Computed values

Ag3 Mn3 Se8 V1 (R-3m) was studied in PBEsol+DMFT, where its largest persistent d-electron local moment in the paramagnet equals 3.790 Bohr magnetons and its highest instantaneous on-site magnetic moment of the d electrons equals 3.932 Bohr magnetons.
Within PBEsol+DMFT, Fe4Co3Ni (I4/mmm) is found to have a largest persistent d-electron local moment in the paramagnet of 2.304 Bohr magnetons and a highest instantaneous on-site magnetic moment of the d electrons of 2.609 Bohr magnetons.
Al1 N1 Nb1 (P4/nmm) was studied in PBEsol+DMFT, where its largest persistent d-electron local moment in the paramagnet equals 0.074 Bohr magnetons, its highest instantaneous on-site magnetic moment of the d electrons equals 1.631 Bohr magnetons and its m*/m_band equals 1.080.
Within PBEsol+DMFT, Fe4 V1 W1 (F-43m) is found to have a largest persistent d-electron local moment in the paramagnet of 0.795 Bohr magnetons, a highest instantaneous on-site magnetic moment of the d electrons of 1.990 Bohr magnetons and a m*/m_band of 1.929.
Within PBEsol+DMFT, vanadium(IV) oxide (I4_1/a) (in the NbO2 lattice) is found to have a largest persistent d-electron local moment in the paramagnet of 0.973 Bohr magnetons and a highest instantaneous on-site magnetic moment of the d electrons of 1.571 Bohr magnetons.
Within PBEsol+DMFT, Fe1 Mn1 Pt1 Ti1 (Pmmm) (+2.4% strain along the [001] axis, no transverse cell relaxation) is found to have a largest persistent d-electron local moment in the paramagnet of 3.279 Bohr magnetons and a highest instantaneous on-site magnetic moment of the d electrons of 3.497 Bohr magnetons.
α-elemental iron (biaxially strained by +3% in the (110) plane, cell otherwise fixed) was studied in PBEsol+DMFT, where its largest persistent d-electron local moment in the paramagnet equals 1.821 Bohr magnetons and its highest instantaneous on-site magnetic moment of the d electrons equals 2.374 Bohr magnetons.
In4 Mn1 Rh2 (P4/mmm) was studied in PBEsol+DMFT, where its largest persistent d-electron local moment in the paramagnet equals 3.328 Bohr magnetons and its highest instantaneous on-site magnetic moment of the d electrons equals 3.511 Bohr magnetons.